Simulation summary

At the DFT (r2SCAN) level, O_i near the interfaces of the Hf$_{0.5}$Zr$_{0.5}$O$_2$/SiO$_2$/Si(001) stack (0.7 Å into the amorphous SiO2 from interface 2, the first interface of SiO2 with Hf0.5Zr0.5O2, bonded to 1 Hf + 2 Zr at charge 0, bonded to 1 Hf + 2 Si at charge -2) (remark: one site in one model; one charge is only metastable; its depth differs with its charge; the same calculation in HSE06 missed its lab check) shows a trap energy E$_T$ − E$_V$ for the -1/-2 transition, referenced to the Si valence band of -3.04 eV. According to DFT-PBEsol, I randomly substituted for Cu in copper (Cu) [Fm$\bar{3}$m] (2.9 for every 100 atomic sites of the perfect crystal) has a Fermi-level DOS per atom of 0.30 states/(eV atom). At the transition-state theory on PBEsol with r²SCAN+rVV10's prefactor level, a Cl adatom on Os(0001) (remark: the same calculation in r2SCAN+rVV10 missed its lab check on barriers) shows a jump rate per path along the easiest diffusion direction at 25 °C of 3.7e+08 s⁻¹, a jump rate per path along the easiest diffusion direction at 100 °C of 2.3e+09 s⁻¹, a jump rate per path along the easiest diffusion direction at 250 °C of 1.9e+10 s⁻¹ and a jump rate per path along the easiest diffusion direction at 400 °C of 6.2e+10 s⁻¹. At the RPBE ΔSCF on r²SCAN+rVV10 geometries level, a C atom (bonded to 3 H and C; 4.0 Å above the adsorbate-free surface's top heavy atom) of intact adsorbed iPrOH on bare NiAl(110) surface (adsorbed at a surface density of 1.08 × 10¹⁴ per cm²) (remark: not checked against measurements; the hole is probably overscreened in this small cell; a charge-transfer final state, so the main line may lie higher) shows a core-level C 1s binding-energy shift (relative to C bonded to 3 H and C in gaseous iPrOH, a mean over 2 such atoms, after adding the adsorbate-free surface's work function) of -0.01 eV.